{"compound": "(101) K3MoO5 surface", "space_group": "No. 129", "system": "on: anion", "method": "r2SCAN+U", "adsorption energy of CH3 on an anion [eV]": -1.35}
{"compound": "(010) CoSc9Ga2Ta3Nb9O48 surface", "space_group": "No. 1", "system": "on: anion", "method": "r2SCAN meta-GGA", "adsorption energy of CH3 on an anion [eV]": -0.18}